Computed values

Compound	Space group	Case	Functional	Electronic DOS in a window of about ±0.2 eV centered on the Fermi energy [states/eV per atom]
YbAl3(311) surface	Pm-3m	7.6 Å thick film	MS-B86bl	0.409
CeRuSi3	I4mm	(100) surface, 6.2 Å film	HSE06	0.519